PtSeS in P3m1, +3% biaxial strain in the (0001) plane | rev-vdW-DF2 | density of states within about 0.2 eV of the Fermi level 0.251 states/eV per atom | energy relative to the unstrained cell 19.61 meV/atom | mean in-plane stress, positive in tension 5.310 GPa
FeCo2Sn3 in Cmmm, +1% uniaxial strain along [100], other dimensions held | GGA-PBE | density of states within about 0.2 eV of the Fermi level 1.001 states/eV per atom | spin polarisation near the Fermi level -54.30 % | largest spin moment on one atom 1.502 μB
TiP (titanium monophosphide) in P63/mmc, on the lattice of TiAs | RPBE | density of states within about 0.2 eV of the Fermi level 0.489 states/eV per atom
GdScFe4 in F-43m, at 12 GPa | GGA-PBE (remark: not the ground state) | density of states within about 0.2 eV of the Fermi level 0.872 states/eV per atom | spin polarisation near the Fermi level -13.96 % | largest spin moment on one atom 6.774 μB
bct tin in I4/mmm | GGA-PBE | density of states within about 0.2 eV of the Fermi level 0.543 states/eV per atom | mean Fermi velocity 15.02 10⁵ m/s
CuAl2-type In2Cu in I4/mcm | r2SCAN+rVV10 | density of states within about 0.2 eV of the Fermi level 0.347 states/eV per atom
HfZr3C2N2 in Cm | WC | density of states within about 0.2 eV of the Fermi level 0.259 states/eV per atom
Fe2PtNi in Pmmm, +0.8% biaxial strain in the (010) plane | GGA-PBEsol | density of states within about 0.2 eV of the Fermi level 0.644 states/eV per atom | mean Fermi velocity 3.921 10⁵ m/s | spin polarisation near the Fermi level -44.82 % | largest spin moment on one atom 2.686 μB | energy relative to the unstrained cell 1.529 meV/atom | mean in-plane stress, positive in tension 2.390 GPa
Ti4MoN5 in C2/m | GGA-PBEsol | density of states within about 0.2 eV of the Fermi level 0.376 states/eV per atom
L12 Ni3Fe in Pm-3m | GGA-PBEsol | density of states within about 0.2 eV of the Fermi level 0.757 states/eV per atom | spin polarisation near the Fermi level -58.75 % | shear modulus (Hill average) 106.8 GPa | Young's modulus (Hill average) 276.3 GPa | elastic constant C11 312.7 GPa | elastic constant C12 177.1 GPa [experiment: C11 246 GPa (298 K), C12 148 GPa (298 K)]
MnFe3Ni4 in P2/m, +1.5% biaxial strain in the (001) plane | LAK | density of states within about 0.2 eV of the Fermi level 0.521 states/eV per atom | spin polarisation near the Fermi level -51.58 % | largest spin moment on one atom 3.532 μB
Pd4GeSi in P-6m2 | GGA-PBE | density of states within about 0.2 eV of the Fermi level 0.479 states/eV per atom
SnGeSi in Imm2, +1.6% biaxial strain in the (100) plane, other dimensions held | r²SCAN | density of states within about 0.2 eV of the Fermi level 0.057 states/eV per atom | energy relative to the unstrained cell 6.092 meV/atom | mean in-plane stress, positive in tension 2.406 GPa
CoNi2Pd in P3m1, on the lattice of CoNi2Cu | r²SCAN | density of states within about 0.2 eV of the Fermi level 1.077 states/eV per atom | mean Fermi velocity 3.289 10⁵ m/s | spin polarisation near the Fermi level -72.95 % | largest spin moment on one atom 1.956 μB
InPN2 in P3m1, on the lattice of InBN2 | GGA-PBEsol | density of states within about 0.2 eV of the Fermi level 0.435 states/eV per atom | mean Fermi velocity 3.294 10⁵ m/s
FeCoPtNi in Pmmm | GGA-PBE | density of states within about 0.2 eV of the Fermi level 0.680 states/eV per atom | spin polarisation near the Fermi level -45.80 % | largest spin moment on one atom 2.874 μB
hcp Cu in P63/mmc | GGA-PBE | density of states within about 0.2 eV of the Fermi level 0.333 states/eV per atom
NaGe2 in P-3m1 | PBE+D3(BJ) | density of states within about 0.2 eV of the Fermi level 0.453 states/eV per atom | mean Fermi velocity 5.008 10⁵ m/s
BaSrHfNbO6 in Pmmm | GGA-PBE | density of states within about 0.2 eV of the Fermi level 0.280 states/eV per atom
RuCoPtCu in P4mm | GGA-PBE | density of states within about 0.2 eV of the Fermi level 0.915 states/eV per atom | mean Fermi velocity 2.965 10⁵ m/s | largest spin moment on one atom 0.000 μB
Ir2PtPdSi4 in Pm, on the lattice of Ir2PtCoSi4 | r²SCAN | density of states within about 0.2 eV of the Fermi level 0.203 states/eV per atom
CdSbSnBr in Pmmn, -1.5% uniaxial strain along [010] | r²SCAN | density of states within about 0.2 eV of the Fermi level 0.241 states/eV per atom
Nb2AsP in Imm2, +1% uniaxial strain along [100] | LDA (remark: doubtful) | density of states within about 0.2 eV of the Fermi level 0.184 states/eV per atom
MgMo4Al in C2/m, +1.2% biaxial strain in the (001) plane | PBE+SOC | density of states within about 0.2 eV of the Fermi level 0.778 states/eV per atom
WReSe4 in P-6m2 | GGA-PBE | density of states within about 0.2 eV of the Fermi level 0.562 states/eV per atom
κ-AlCo3C in Pm-3m | GGA-PBE (remark: doubtful) | density of states within about 0.2 eV of the Fermi level 0.523 states/eV per atom
TaNbC2 in P-6m2, +1.5% biaxial strain in the (0001) plane | WC | density of states within about 0.2 eV of the Fermi level 0.854 states/eV per atom | energy relative to the unstrained cell 9.135 meV/atom | mean in-plane stress, positive in tension 8.946 GPa
Pt5HgP in P4/mmm | WC | density of states within about 0.2 eV of the Fermi level 0.453 states/eV per atom
CsPdIn in F-43m, at 1.5 GPa | GGA-PBEsol | density of states within about 0.2 eV of the Fermi level 0.433 states/eV per atom | mean Fermi velocity 3.691 10⁵ m/s
TiZrPTe2, isolated sheet | rSCAN | density of states within about 0.2 eV of the Fermi level 0.398 states/eV per atom
Hf2MoN3 in P-3m1, on the lattice of Ti2MoN3 | GGA-PBEsol | density of states within about 0.2 eV of the Fermi level 0.331 states/eV per atom
Hf3Ti2N5 in R-3m, -1% uniaxial strain along [11-20] | GGA-PBE | density of states within about 0.2 eV of the Fermi level 0.394 states/eV per atom | energy relative to the unstrained cell 1.296 meV/atom | uniaxial stress, positive in tension -3.868 GPa